DFT results

* Cs2Ni3RhF12 (space group R-3m): r2SCAN+U volume 15.3 Å³ per atom